Relaxed structures from a DFT study of interstitial F at the coincidence interface of C54 TiSi2(001) with N-terminated wurtzite AlN(000-1)

They can include metastable forms and reference structures, such as a clean host or a free molecule. Learned potentials proposed many of the starting structures, and made any amorphous part.

A slab (Al36FN36Si54Ti27, net moment 1.1 μB), relaxed in r2SCAN with the first 30 atoms held:
154
Lattice="9.5153 0 0 4.7153 8.2648 0 0 0 36.82" pbc="T T F"
N 11.582 5.033 13.535
N 3.676 2.253 13.556
N 5.257 5.02 13.551
N 8.428 5.037 13.63
N 9.986 7.765 13.648
N 6.824 7.767 13.685
N 6.841 2.275 13.767
N 10.032 2.282 13.76
N 13.161 7.754 13.779
Al 3.707 0.455 14.214
Al 2.186 3.245 14.186
Al 5.184 3.232 14.203
Al 3.673 5.826 14.19
Al 6.824 5.908 14.205
Al 10.04 5.924 14.163
Al 0.548 0.425 14.349
Al 6.831 0.414 14.312
Al 8.44 3.239 14.296
Si 3.765 4.089 16.39
Si 3.748 1.201 16.672
Si 6.241 5.48 16.676
Si 10.752 5.456 16.682
Si 6.358 0.007 16.789
Ti 6.246 2.646 16.754
Ti 10.914 2.659 16.809
Si 8.569 3.918 16.786
Ti 8.534 6.824 16.816
Ti 13.298 6.858 16.801
Si 6.066 8.249 16.817
Si 8.641 1.272 16.925
N 6.763 0.79 4.277
N 6.723 1.158 5.309
N 3.705 0.454 6.427
N 8.481 3.227 6.388
F 5.393 3.29 6.433
N 0.543 0.472 6.456
N 3.69 5.911 6.51
N 10.048 5.931 6.528
N 2.081 3.217 6.584
N 6.882 5.952 6.568
Al 10.02 2.288 6.817
Al 8.471 5.024 6.81
Al 6.824 7.795 6.778
Al 6.984 2.569 6.94
Al 11.612 5.03 6.868
Al 5.291 5.196 6.908
Al 3.418 2.131 6.957
Al 9.642 7.571 6.993
Al 13.521 7.6 6.96
N 6.815 2.233 8.729
N 3.708 2.265 8.822
N 9.996 2.264 8.841
N 5.261 4.97 8.814
N 8.437 4.992 8.849
N 6.821 7.801 8.829
N 10.012 7.803 8.817
N 13.143 7.804 8.793
N 11.608 5.031 8.883
Al 2.066 3.196 9.222
Al 6.864 5.949 9.215
Al 3.676 0.431 9.315
Al 6.864 0.421 9.343
Al 0.534 0.461 9.297
Al 5.25 3.175 9.347
Al 8.462 3.188 9.313
Al 3.66 5.93 9.265
Al 10.017 5.917 9.257
N 3.696 0.422 11.228
N 2.086 3.172 11.199
N 5.291 3.167 11.232
N 3.685 5.97 11.203
N 6.843 5.952 11.192
N 10.001 5.96 11.202
N 0.51 0.433 11.27
N 6.877 0.443 11.268
N 8.42 3.167 11.265
Al 11.596 5.026 11.613
Al 3.669 2.26 11.674
Al 10.035 2.268 11.745
Al 5.271 5.036 11.66
Al 8.421 5.036 11.677
Al 6.821 7.766 11.725
Al 9.989 7.768 11.724
Al 6.855 2.268 11.8
Al 13.182 7.768 11.782
Si 4.942 3.348 18.821
Ti 12.135 4.734 18.781
Ti 5.008 0.601 18.871
Si 2.697 1.999 18.874
Si 7.398 1.992 18.928
Si 9.738 3.335 18.929
Ti 7.375 4.736 18.891
Si 5.035 6.124 18.876
Si 9.793 6.128 18.887
Si 7.311 7.478 18.909
Si 12.084 7.475 18.92
Ti 9.78 0.596 19.029
Ti 2.627 0.613 21.031
Si 5.05 2.014 21.001
Si 2.586 3.357 20.991
Ti 5.007 4.719 21.023
Ti 9.748 4.747 21.039
Si 7.401 6.13 21.042
Si 12.173 6.092 21.004
Si 9.71 7.482 21.018
Ti 7.408 0.592 21.055
Si 9.79 2.019 21.087
Si 7.345 3.343 21.054
Si 4.954 7.434 21.084
Ti 3.824 2.681 23.134
Si 10.985 4.041 23.147
Ti 10.941 6.79 23.133
Si 8.576 8.181 23.129
Si 1.42 1.28 23.177
Si 6.165 1.289 23.152
Ti 8.566 2.678 23.199
Si 6.23 4.088 23.202
Si 3.778 5.41 23.159
Si 8.523 5.406 23.168
Ti 6.184 6.792 23.19
Si 13.347 8.192 23.186
Si 3.815 1.251 25.218
Si 10.935 5.384 25.248
Si 10.975 8.182 25.233
Si 8.563 1.276 25.332
Ti 6.19 2.661 25.326
Ti 10.962 2.672 25.325
Si 3.871 4.086 25.291
Si 8.545 4.096 25.346
Ti 8.548 6.812 25.286
Ti 13.337 6.798 25.323
Si 6.19 8.204 25.312
Si 6.134 5.411 25.402
Ti 5.029 0.592 27.339
Si 9.818 6.103 27.344
Si 2.808 1.891 27.384
Ti 12.119 4.651 27.446
Si 12.121 7.418 27.419
Ti 9.837 0.696 27.479
Si 7.378 1.94 27.474
Si 4.972 3.425 27.494
Si 9.675 3.392 27.456
Si 7.295 7.534 27.457
Ti 7.402 4.753 27.65
Si 4.928 6.194 27.646
Si 1.621 2.653 29.24
Si 8.575 6.846 29.351
Ti 6.528 0.241 29.481
Si 6.247 2.958 29.475
Ti 10.168 4.919 29.537
Ti 8.693 2.341 29.633
Si 12.439 6.122 29.566
Si 13.759 8.011 29.715
Si 7.705 4.695 30.326

A slab (Al36N36Si54Ti27, net moment 2.1 μB), relaxed in r2SCAN with the first 30 atoms held:
153
Lattice="9.5153 0 0 4.7153 8.2648 0 0 0 36.82" pbc="T T F"
N 11.582 5.033 13.535
N 3.676 2.253 13.556
N 5.257 5.02 13.551
N 8.428 5.037 13.63
N 9.986 7.765 13.648
N 6.824 7.767 13.685
N 6.841 2.275 13.767
N 10.032 2.282 13.76
N 13.161 7.754 13.779
Al 3.707 0.455 14.214
Al 2.186 3.245 14.186
Al 5.184 3.232 14.203
Al 3.673 5.826 14.19
Al 6.824 5.908 14.205
Al 10.04 5.924 14.163
Al 0.548 0.425 14.349
Al 6.831 0.414 14.312
Al 8.44 3.239 14.296
Si 3.765 4.089 16.39
Si 3.748 1.201 16.672
Si 6.241 5.48 16.676
Si 10.752 5.456 16.682
Si 6.358 0.007 16.789
Ti 6.246 2.646 16.754
Ti 10.914 2.659 16.809
Si 8.569 3.918 16.786
Ti 8.534 6.824 16.816
Ti 13.298 6.858 16.801
Si 6.066 8.249 16.817
Si 8.641 1.272 16.925
N 6.663 0.851 4.292
N 6.706 1.093 5.364
N 3.697 0.445 6.433
N 8.473 3.224 6.423
N 0.542 0.466 6.454
N 3.691 5.908 6.521
N 10.053 5.931 6.534
N 2.077 3.211 6.599
N 6.891 5.952 6.575
Al 10.01 2.276 6.822
Al 8.478 5.021 6.821
Al 6.818 7.799 6.779
Al 6.922 2.636 6.949
Al 11.613 5.025 6.875
Al 5.299 5.211 6.926
Al 3.421 2.124 6.962
Al 9.653 7.576 6.989
Al 13.504 7.611 6.952
N 6.819 2.239 8.751
N 3.705 2.263 8.831
N 9.997 2.26 8.844
N 5.262 4.974 8.827
N 6.82 7.798 8.83
N 10.014 7.804 8.816
N 13.139 7.805 8.79
N 8.44 4.996 8.857
N 11.607 5.03 8.886
Al 2.064 3.195 9.222
Al 6.872 5.951 9.224
Al 3.677 0.426 9.315
Al 6.864 0.424 9.343
Al 0.531 0.458 9.297
Al 5.252 3.171 9.338
Al 8.463 3.188 9.308
Al 3.654 5.936 9.265
Al 10.019 5.921 9.259
N 3.696 0.421 11.227
N 2.086 3.171 11.199
N 5.288 3.169 11.229
N 3.685 5.97 11.202
N 6.843 5.952 11.195
N 10.002 5.962 11.204
N 0.51 0.431 11.271
N 6.878 0.442 11.27
N 8.422 3.167 11.265
Al 11.596 5.025 11.612
Al 3.67 2.26 11.672
Al 10.034 2.268 11.744
Al 5.271 5.034 11.66
Al 8.423 5.035 11.676
Al 6.821 7.767 11.727
Al 9.99 7.769 11.725
Al 6.854 2.27 11.796
Al 13.181 7.768 11.784
Si 4.942 3.349 18.821
Ti 12.135 4.735 18.781
Ti 5.008 0.601 18.871
Si 2.697 1.999 18.874
Si 7.398 1.992 18.928
Si 9.738 3.336 18.929
Ti 7.375 4.736 18.891
Si 5.035 6.124 18.876
Si 9.793 6.128 18.887
Si 7.311 7.478 18.909
Si 12.084 7.475 18.92
Ti 9.78 0.596 19.029
Ti 2.627 0.613 21.031
Si 5.05 2.014 21.001
Si 2.586 3.357 20.991
Ti 5.007 4.719 21.023
Ti 9.748 4.747 21.039
Si 7.402 6.13 21.042
Si 12.174 6.092 21.004
Si 9.711 7.483 21.018
Ti 7.408 0.592 21.055
Si 9.79 2.019 21.087
Si 7.345 3.343 21.054
Si 4.955 7.435 21.084
Ti 3.825 2.682 23.134
Si 10.985 4.041 23.147
Ti 10.941 6.791 23.133
Si 8.576 8.181 23.129
Si 1.42 1.28 23.177
Si 6.165 1.29 23.152
Ti 8.566 2.678 23.199
Si 6.231 4.088 23.202
Si 3.778 5.411 23.159
Si 8.523 5.407 23.168
Ti 6.185 6.793 23.19
Si 13.347 8.192 23.186
Si 3.815 1.252 25.218
Si 10.936 5.385 25.248
Si 10.976 8.182 25.233
Si 8.564 1.277 25.332
Ti 6.191 2.662 25.326
Ti 10.963 2.672 25.325
Si 3.872 4.087 25.291
Si 8.546 4.097 25.347
Ti 8.548 6.812 25.286
Ti 13.337 6.798 25.323
Si 6.191 8.205 25.312
Si 6.135 5.412 25.403
Ti 5.03 0.592 27.34
Si 9.819 6.103 27.344
Si 2.808 1.891 27.384
Ti 12.119 4.652 27.446
Si 12.121 7.418 27.419
Ti 9.837 0.696 27.479
Si 7.378 1.94 27.474
Si 4.973 3.426 27.494
Si 9.675 3.392 27.456
Si 7.295 7.534 27.457
Si 4.929 6.195 27.646
Ti 7.403 4.754 27.65
Si 1.622 2.653 29.24
Si 8.575 6.847 29.351
Ti 6.529 0.241 29.481
Si 6.248 2.958 29.475
Ti 10.169 4.92 29.537
Ti 8.693 2.342 29.633
Si 12.442 6.122 29.565
Si 13.76 8.012 29.716
Si 7.707 4.696 30.326

A slab (Al36FN36Si54Ti27, net moment 5.3 μB), relaxed in r2SCAN with the first 30 atoms held:
154
Lattice="9.5153 0 0 4.7153 8.2648 0 0 0 36.82" pbc="T T F"
N 11.582 5.033 13.535
N 3.676 2.253 13.556
N 5.257 5.02 13.551
N 8.428 5.037 13.63
N 9.986 7.765 13.648
N 6.824 7.767 13.685
N 6.841 2.275 13.767
N 10.032 2.282 13.76
N 13.161 7.754 13.779
Al 3.707 0.455 14.214
Al 2.186 3.245 14.186
Al 5.184 3.232 14.203
Al 3.673 5.826 14.19
Al 6.824 5.908 14.205
Al 10.04 5.924 14.163
Al 0.548 0.425 14.349
Al 6.831 0.414 14.312
Al 8.44 3.239 14.296
Si 3.765 4.089 16.39
Si 3.748 1.201 16.672
Si 6.241 5.48 16.676
Si 10.752 5.456 16.682
Si 6.358 0.007 16.789
Ti 6.246 2.646 16.754
Ti 10.914 2.659 16.809
Si 8.569 3.918 16.786
Ti 8.534 6.824 16.816
Ti 13.298 6.858 16.801
Si 6.066 8.249 16.817
Si 8.641 1.272 16.925
F 6.838 5.942 4.942
N 6.84 5.941 6.435
N 0.519 0.438 6.545
N 3.697 0.435 6.522
N 6.869 0.433 6.543
N 8.442 3.184 6.491
N 3.665 5.943 6.538
N 2.096 3.186 6.572
N 5.268 3.18 6.564
N 10.017 5.945 6.566
Al 10.015 2.328 6.848
Al 3.635 2.229 6.856
Al 6.917 2.29 6.867
Al 8.446 4.944 6.873
Al 5.185 5.039 6.881
Al 11.654 4.996 6.859
Al 13.163 7.721 6.87
Al 6.875 7.831 6.873
Al 9.952 7.817 6.87
N 6.842 2.248 8.821
N 10.017 2.233 8.831
N 3.706 2.279 8.841
N 5.292 5.01 8.815
N 8.413 5.045 8.809
N 11.571 5.033 8.844
N 6.79 7.755 8.806
N 10.029 7.77 8.824
N 13.17 7.815 8.821
Al 3.694 0.427 9.222
Al 2.085 3.178 9.221
Al 3.666 5.955 9.21
Al 0.515 0.434 9.343
Al 6.875 0.435 9.336
Al 5.28 3.176 9.31
Al 8.439 3.175 9.252
Al 6.842 5.948 9.341
Al 10.005 5.949 9.305
N 3.689 0.414 11.189
N 2.083 3.177 11.193
N 5.287 3.18 11.228
N 8.437 3.181 11.244
N 3.675 5.962 11.181
N 6.847 5.952 11.236
N 9.996 5.951 11.217
N 0.518 0.431 11.288
N 6.878 0.437 11.284
Al 3.676 2.256 11.646
Al 11.599 5.023 11.621
Al 10.034 2.276 11.748
Al 5.252 5.026 11.665
Al 8.429 5.023 11.709
Al 6.833 7.78 11.749
Al 9.986 7.777 11.713
Al 6.857 2.274 11.763
Al 13.174 7.762 11.775
Si 4.942 3.348 18.821
Ti 12.135 4.735 18.781
Ti 5.009 0.601 18.871
Si 2.698 1.999 18.873
Si 7.398 1.992 18.929
Si 9.738 3.335 18.929
Ti 7.375 4.736 18.891
Si 5.035 6.124 18.876
Si 9.793 6.128 18.887
Si 7.311 7.478 18.909
Si 12.084 7.475 18.92
Ti 9.78 0.596 19.029
Ti 2.627 0.614 21.031
Si 5.049 2.014 21.002
Si 2.585 3.357 20.991
Ti 5.006 4.719 21.023
Ti 9.747 4.747 21.039
Si 7.401 6.13 21.042
Si 12.173 6.092 21.004
Si 9.71 7.483 21.018
Ti 7.407 0.592 21.055
Si 9.789 2.019 21.087
Si 7.345 3.343 21.054
Si 4.954 7.435 21.084
Ti 3.824 2.682 23.134
Si 10.985 4.041 23.146
Ti 10.94 6.791 23.133
Si 8.576 8.181 23.129
Si 1.419 1.281 23.177
Si 6.164 1.289 23.153
Ti 8.565 2.678 23.199
Si 6.23 4.088 23.202
Si 3.777 5.411 23.159
Si 8.523 5.407 23.168
Ti 6.184 6.793 23.19
Si 13.347 8.193 23.186
Si 3.815 1.251 25.218
Si 10.936 5.384 25.248
Si 10.977 8.182 25.234
Si 8.564 1.277 25.333
Ti 6.191 2.662 25.326
Ti 10.963 2.672 25.326
Si 3.872 4.087 25.291
Si 8.546 4.097 25.347
Ti 8.548 6.812 25.286
Ti 13.338 6.798 25.323
Si 6.191 8.205 25.313
Si 6.136 5.412 25.402
Ti 5.032 0.594 27.34
Si 9.82 6.104 27.343
Si 2.81 1.893 27.385
Ti 12.121 4.654 27.445
Si 12.124 7.42 27.419
Ti 9.838 0.697 27.48
Si 7.38 1.944 27.474
Si 4.974 3.428 27.494
Si 9.677 3.394 27.456
Si 7.297 7.537 27.457
Ti 7.404 4.755 27.649
Si 4.931 6.196 27.645
Si 1.624 2.656 29.241
Si 8.581 6.854 29.35
Ti 6.536 0.246 29.48
Si 6.251 2.963 29.475
Ti 10.173 4.923 29.537
Ti 8.696 2.347 29.634
Si 12.446 6.124 29.564
Si 13.765 8.014 29.72
Si 7.71 4.702 30.325

A slab (Al36FN36Si54Ti27, net moment 5.2 μB), relaxed in r2SCAN with the first 30 atoms held:
154
Lattice="9.5153 0 0 4.7153 8.2648 0 0 0 36.82" pbc="T T F"
N 11.582 5.033 13.535
N 3.676 2.253 13.556
N 5.257 5.02 13.551
N 8.428 5.037 13.63
N 9.986 7.765 13.648
N 6.824 7.767 13.685
N 6.841 2.275 13.767
N 10.032 2.282 13.76
N 13.161 7.754 13.779
Al 3.707 0.455 14.214
Al 2.186 3.245 14.186
Al 5.184 3.232 14.203
Al 3.673 5.826 14.19
Al 6.824 5.908 14.205
Al 10.04 5.924 14.163
Al 0.548 0.425 14.349
Al 6.831 0.414 14.312
Al 8.44 3.239 14.296
Si 3.765 4.089 16.39
Si 3.748 1.201 16.672
Si 6.241 5.48 16.676
Si 10.752 5.456 16.682
Si 6.358 0.007 16.789
Ti 6.246 2.646 16.754
Ti 10.914 2.659 16.809
Si 8.569 3.918 16.786
Ti 8.534 6.824 16.816
Ti 13.298 6.858 16.801
Si 6.066 8.249 16.817
Si 8.641 1.272 16.925
F 8.443 3.188 4.941
N 8.439 3.185 6.433
N 6.867 0.428 6.5
N 6.839 5.942 6.542
N 0.519 0.426 6.552
N 3.696 0.431 6.559
N 2.097 3.185 6.555
N 5.267 3.19 6.571
N 3.668 5.942 6.563
N 10.017 5.939 6.573
Al 6.842 2.19 6.88
Al 3.631 2.264 6.873
Al 10.09 2.282 6.886
Al 11.643 4.98 6.865
Al 5.268 5.079 6.862
Al 8.373 5.064 6.886
Al 6.85 7.731 6.864
Al 10.029 7.825 6.865
Al 13.111 7.762 6.853
N 3.71 2.259 8.842
N 6.872 2.289 8.813
N 9.98 2.25 8.817
N 5.246 4.994 8.841
N 8.448 4.982 8.818
N 11.58 5.041 8.844
N 6.802 7.806 8.83
N 9.992 7.762 8.834
N 13.189 7.793 8.83
Al 2.084 3.181 9.209
Al 6.838 5.942 9.217
Al 3.668 5.954 9.249
Al 0.511 0.435 9.347
Al 3.691 0.423 9.283
Al 6.876 0.433 9.259
Al 5.281 3.18 9.315
Al 10.004 5.941 9.31
Al 8.438 3.175 9.368
N 3.691 0.417 11.219
N 2.079 3.174 11.184
N 5.287 3.172 11.233
N 9.997 5.948 11.221
N 3.67 5.96 11.203
N 6.85 5.95 11.186
N 0.516 0.438 11.292
N 6.876 0.438 11.256
N 8.438 3.176 11.292
Al 5.263 5.029 11.647
Al 11.597 5.021 11.627
Al 3.677 2.258 11.654
Al 8.419 5.036 11.706
Al 6.83 7.768 11.733
Al 9.994 7.777 11.706
Al 6.848 2.26 11.772
Al 10.042 2.271 11.773
Al 13.167 7.766 11.762
Si 4.942 3.349 18.821
Ti 12.135 4.735 18.781
Ti 5.009 0.601 18.871
Si 2.698 1.999 18.873
Si 7.398 1.991 18.929
Si 9.738 3.335 18.929
Ti 7.375 4.736 18.892
Si 5.035 6.124 18.876
Si 9.793 6.128 18.887
Si 7.312 7.478 18.909
Si 12.084 7.475 18.92
Ti 9.78 0.596 19.029
Ti 2.628 0.614 21.031
Si 5.05 2.014 21.002
Si 2.586 3.357 20.991
Ti 5.008 4.719 21.023
Ti 9.748 4.747 21.039
Si 7.402 6.13 21.042
Si 12.174 6.093 21.004
Si 9.711 7.483 21.018
Ti 7.408 0.592 21.055
Si 9.79 2.019 21.087
Si 7.346 3.343 21.054
Si 4.955 7.435 21.084
Ti 3.825 2.682 23.134
Si 10.986 4.042 23.147
Ti 10.942 6.791 23.133
Si 8.577 8.181 23.129
Si 1.421 1.281 23.177
Si 6.166 1.29 23.153
Ti 8.567 2.679 23.199
Si 6.231 4.088 23.203
Si 3.778 5.411 23.16
Si 8.524 5.407 23.168
Ti 6.186 6.793 23.19
Si 13.348 8.193 23.186
Si 3.816 1.252 25.218
Si 10.937 5.385 25.248
Si 10.977 8.182 25.233
Si 8.565 1.277 25.332
Ti 6.192 2.662 25.326
Ti 10.964 2.673 25.325
Si 3.873 4.087 25.291
Si 8.547 4.097 25.347
Ti 8.549 6.812 25.286
Ti 13.338 6.798 25.324
Si 6.192 8.205 25.312
Si 6.136 5.412 25.403
Ti 5.031 0.592 27.34
Si 9.82 6.103 27.344
Si 2.81 1.891 27.384
Ti 12.12 4.652 27.446
Si 12.122 7.419 27.419
Ti 9.839 0.696 27.479
Si 7.379 1.941 27.474
Si 4.974 3.426 27.494
Si 9.677 3.392 27.456
Si 7.296 7.534 27.457
Si 4.929 6.195 27.646
Ti 7.404 4.754 27.65
Si 1.623 2.654 29.24
Si 8.577 6.847 29.351
Ti 6.53 0.241 29.481
Si 6.249 2.959 29.475
Ti 10.17 4.92 29.538
Ti 8.695 2.342 29.633
Si 12.442 6.123 29.566
Si 13.761 8.012 29.716
Si 7.708 4.696 30.326

A slab (Al36FN36Si54Ti27, net moment 5.3 μB), relaxed in r2SCAN with the first 30 atoms held:
154
Lattice="9.5153 0 0 4.7153 8.2648 0 0 0 36.82" pbc="T T F"
N 11.582 5.033 13.535
N 3.676 2.253 13.556
N 5.257 5.02 13.551
N 8.428 5.037 13.63
N 9.986 7.765 13.648
N 6.824 7.767 13.685
N 6.841 2.275 13.767
N 10.032 2.282 13.76
N 13.161 7.754 13.779
Al 3.707 0.455 14.214
Al 2.186 3.245 14.186
Al 5.184 3.232 14.203
Al 3.673 5.826 14.19
Al 6.824 5.908 14.205
Al 10.04 5.924 14.163
Al 0.548 0.425 14.349
Al 6.831 0.414 14.312
Al 8.44 3.239 14.296
Si 3.765 4.089 16.39
Si 3.748 1.201 16.672
Si 6.241 5.48 16.676
Si 10.752 5.456 16.682
Si 6.358 0.007 16.789
Ti 6.246 2.646 16.754
Ti 10.914 2.659 16.809
Si 8.569 3.918 16.786
Ti 8.534 6.824 16.816
Ti 13.298 6.858 16.801
Si 6.066 8.249 16.817
Si 8.641 1.272 16.925
F 3.67 5.939 4.943
N 3.668 5.944 6.436
N 0.529 0.427 6.545
N 3.697 0.432 6.546
N 6.867 0.434 6.487
N 2.096 3.184 6.54
N 6.842 5.943 6.528
N 5.263 3.183 6.564
N 8.439 3.187 6.551
N 10.013 5.95 6.564
Al 6.877 7.742 6.843
Al 10.01 7.845 6.841
Al 3.627 2.239 6.85
Al 6.859 2.202 6.869
Al 10.072 2.294 6.874
Al 5.323 5.043 6.88
Al 8.375 5.047 6.872
Al 11.584 4.953 6.881
Al 13.112 7.832 6.872
N 9.993 2.242 8.826
N 3.708 2.273 8.836
N 6.859 2.285 8.823
N 5.217 5.014 8.814
N 8.45 4.998 8.826
N 11.61 5.059 8.815
N 6.793 7.8 8.825
N 10.003 7.759 8.828
N 13.19 7.761 8.805
Al 3.692 0.425 9.235
Al 2.093 3.182 9.207
Al 6.835 5.952 9.215
Al 0.515 0.426 9.343
Al 6.872 0.427 9.255
Al 5.271 3.183 9.309
Al 8.438 3.177 9.333
Al 3.668 5.957 9.338
Al 10.011 5.95 9.303
N 3.691 0.418 11.2
N 2.079 3.18 11.179
N 5.286 3.18 11.227
N 6.846 5.948 11.182
N 10.003 5.946 11.216
N 3.67 5.961 11.235
N 0.512 0.435 11.288
N 6.881 0.436 11.252
N 8.439 3.177 11.277
Al 3.676 2.255 11.647
Al 11.59 5.017 11.646
Al 5.27 5.026 11.665
Al 8.421 5.032 11.698
Al 6.833 7.77 11.726
Al 9.991 7.779 11.698
Al 6.851 2.264 11.76
Al 10.038 2.272 11.763
Al 13.167 7.776 11.787
Si 4.942 3.348 18.821
Ti 12.135 4.734 18.781
Ti 5.009 0.601 18.871
Si 2.698 1.999 18.873
Si 7.398 1.991 18.929
Si 9.738 3.335 18.929
Ti 7.375 4.736 18.891
Si 5.035 6.124 18.876
Si 9.793 6.128 18.887
Si 7.312 7.478 18.909
Si 12.084 7.475 18.92
Ti 9.78 0.596 19.029
Ti 2.628 0.613 21.031
Si 5.05 2.014 21.002
Si 2.587 3.357 20.991
Ti 5.008 4.719 21.023
Ti 9.748 4.747 21.039
Si 7.402 6.13 21.042
Si 12.174 6.092 21.004
Si 9.711 7.482 21.018
Ti 7.408 0.592 21.055
Si 9.79 2.019 21.087
Si 7.346 3.343 21.054
Si 4.955 7.435 21.084
Ti 3.825 2.682 23.134
Si 10.986 4.041 23.146
Ti 10.941 6.791 23.133
Si 8.577 8.181 23.129
Si 1.421 1.28 23.177
Si 6.166 1.29 23.153
Ti 8.567 2.678 23.199
Si 6.231 4.088 23.202
Si 3.778 5.411 23.159
Si 8.524 5.407 23.168
Ti 6.186 6.793 23.19
Si 13.348 8.192 23.186
Si 3.816 1.252 25.218
Si 10.937 5.385 25.248
Si 10.977 8.182 25.233
Si 8.564 1.277 25.332
Ti 6.192 2.662 25.326
Ti 10.963 2.672 25.325
Si 3.872 4.087 25.291
Si 8.546 4.097 25.346
Ti 8.549 6.812 25.286
Ti 13.338 6.798 25.323
Si 6.192 8.205 25.312
Si 6.136 5.412 25.403
Ti 5.031 0.593 27.34
Si 9.82 6.104 27.344
Si 2.809 1.892 27.384
Ti 12.12 4.652 27.446
Si 12.122 7.419 27.419
Ti 9.838 0.697 27.479
Si 7.379 1.941 27.474
Si 4.973 3.426 27.494
Si 9.676 3.392 27.456
Si 7.296 7.535 27.457
Ti 7.404 4.754 27.65
Si 4.929 6.195 27.646
Si 1.623 2.654 29.24
Si 8.577 6.847 29.351
Ti 6.53 0.241 29.481
Si 6.249 2.959 29.475
Ti 10.17 4.92 29.537
Ti 8.694 2.342 29.634
Si 12.442 6.123 29.565
Si 13.761 8.012 29.716
Si 7.708 4.697 30.326

A slab (Al36FN36Si54Ti27, net moment 7.1 μB), relaxed in r2SCAN with the first 30 atoms held:
154
Lattice="9.5153 0 0 4.7153 8.2648 0 0 0 36.82" pbc="T T F"
N 11.582 5.033 13.535
N 3.676 2.253 13.556
N 5.257 5.02 13.551
N 8.428 5.037 13.63
N 9.986 7.765 13.648
N 6.824 7.767 13.685
N 6.841 2.275 13.767
N 10.032 2.282 13.76
N 13.161 7.754 13.779
Al 3.707 0.455 14.214
Al 2.186 3.245 14.186
Al 5.184 3.232 14.203
Al 3.673 5.826 14.19
Al 6.824 5.908 14.205
Al 10.04 5.924 14.163
Al 0.548 0.425 14.349
Al 6.831 0.414 14.312
Al 8.44 3.239 14.296
Si 3.765 4.089 16.39
Si 3.748 1.201 16.672
Si 6.241 5.48 16.676
Si 10.752 5.456 16.682
Si 6.358 0.007 16.789
Ti 6.246 2.646 16.754
Ti 10.914 2.659 16.809
Si 8.569 3.918 16.786
Ti 8.534 6.824 16.816
Ti 13.298 6.858 16.801
Si 6.066 8.249 16.817
Si 8.641 1.272 16.925
F 8.411 5.026 4.325
Al 8.433 5.029 5.995
N 6.869 0.436 6.535
N 8.438 3.203 6.505
N 6.848 5.936 6.512
N 10.011 5.943 6.511
N 0.521 0.436 6.564
N 3.699 0.434 6.559
N 2.098 3.19 6.574
N 5.265 3.186 6.582
N 3.667 5.945 6.57
Al 3.637 2.238 6.871
Al 6.87 2.238 6.897
Al 10.055 2.309 6.897
Al 11.632 5.003 6.874
Al 5.222 5.053 6.895
Al 13.131 7.747 6.869
Al 6.876 7.79 6.889
Al 9.988 7.814 6.869
N 10 2.244 8.835
N 6.858 2.271 8.832
N 5.273 5.004 8.837
N 11.58 5.032 8.848
N 6.792 7.772 8.828
N 10.016 7.768 8.835
N 13.181 7.805 8.836
N 3.705 2.277 8.851
N 8.423 5.01 8.927
Al 3.697 0.422 9.241
Al 2.086 3.186 9.237
Al 3.666 5.955 9.228
Al 6.874 0.431 9.3
Al 5.281 3.181 9.32
Al 8.436 3.188 9.315
Al 6.85 5.937 9.291
Al 9.998 5.941 9.283
Al 0.512 0.431 9.352
N 3.689 0.416 11.201
N 2.08 3.175 11.199
N 5.287 3.177 11.236
N 3.673 5.961 11.194
N 6.84 5.956 11.226
N 10.004 5.953 11.22
N 0.518 0.436 11.294
N 6.877 0.438 11.274
N 8.439 3.169 11.282
Al 3.677 2.255 11.648
Al 11.597 5.026 11.621
Al 5.256 5.029 11.658
Al 8.427 5.03 11.683
Al 6.832 7.775 11.74
Al 9.989 7.776 11.701
Al 6.853 2.266 11.767
Al 10.037 2.272 11.764
Al 13.17 7.764 11.764
Si 4.942 3.35 18.82
Ti 12.134 4.735 18.782
Ti 5.009 0.602 18.871
Si 2.698 1.999 18.873
Si 7.398 1.992 18.928
Si 9.737 3.336 18.929
Ti 7.375 4.736 18.892
Si 5.035 6.124 18.875
Si 9.793 6.128 18.887
Si 7.312 7.479 18.909
Si 12.084 7.476 18.92
Ti 9.78 0.597 19.029
Ti 2.627 0.614 21.031
Si 5.05 2.014 21.002
Si 2.586 3.357 20.991
Ti 5.007 4.72 21.023
Ti 9.748 4.747 21.039
Si 7.402 6.13 21.042
Si 12.174 6.093 21.005
Si 9.711 7.483 21.018
Ti 7.408 0.592 21.055
Si 9.79 2.019 21.087
Si 7.345 3.343 21.054
Si 4.955 7.435 21.084
Ti 3.825 2.682 23.134
Si 10.986 4.042 23.147
Ti 10.941 6.791 23.134
Si 8.576 8.182 23.129
Si 1.42 1.281 23.177
Si 6.165 1.29 23.153
Ti 8.566 2.679 23.199
Si 6.231 4.089 23.203
Si 3.778 5.411 23.16
Si 8.523 5.407 23.168
Ti 6.185 6.793 23.19
Si 13.348 8.193 23.186
Si 3.816 1.252 25.218
Si 10.936 5.385 25.248
Si 10.976 8.183 25.234
Si 8.564 1.277 25.332
Ti 6.191 2.662 25.326
Ti 10.963 2.673 25.326
Si 3.872 4.087 25.291
Si 8.546 4.097 25.347
Ti 8.549 6.813 25.286
Ti 13.338 6.798 25.324
Si 6.192 8.205 25.312
Si 6.136 5.412 25.403
Ti 5.031 0.593 27.34
Si 9.819 6.104 27.344
Si 2.809 1.892 27.384
Ti 12.12 4.653 27.446
Si 12.122 7.419 27.419
Ti 9.838 0.697 27.479
Si 7.379 1.941 27.474
Si 4.973 3.427 27.494
Si 9.676 3.393 27.456
Si 7.296 7.535 27.457
Ti 7.404 4.754 27.65
Si 4.929 6.195 27.647
Si 1.623 2.654 29.24
Si 8.576 6.847 29.352
Ti 6.532 0.243 29.481
Si 6.249 2.96 29.475
Ti 10.17 4.92 29.537
Ti 8.694 2.343 29.634
Si 12.442 6.124 29.565
Si 13.762 8.013 29.716
Si 7.708 4.697 30.326
